Computed values

## Fe-Co-Pt compound Fe₂CoPt (I4̄m2, tetragonal)
DFT-HSE06 results
near-Fermi-level density of states (DOS, window half-width ≈ 0.2 eV): 0.513 states/eV per atom
spin polarization around the Fermi energy: -64.30 %
largest local spin magnetic moment μ_spin: 3.323 μB

## calcium cobalt silicide CaCo₂Si₂ (I4/mmm, tetragonal), (100)-oriented surface, 5.8 Å thick
DFT-PBEsol results
near-Fermi-level density of states (DOS, window half-width ≈ 0.2 eV): 0.814 states/eV per atom

## Pu-In compound PuIn (P4/mmm, tetragonal), (110)-oriented surface, 6.6 Å thick
DFT-PBEsol results
near-Fermi-level density of states (DOS, window half-width ≈ 0.2 eV): 3.703 states/eV per atom
spin polarization around the Fermi energy: 87.81 %
largest local spin magnetic moment μ_spin: 5.234 μB

## Ti-Rh-Pt-Au compound TiRhPtAu (I4̄m2, tetragonal), (100)-oriented surface, 5.9 Å thick
DFT-HSE06 results
near-Fermi-level density of states (DOS, window half-width ≈ 0.2 eV): 0.619 states/eV per atom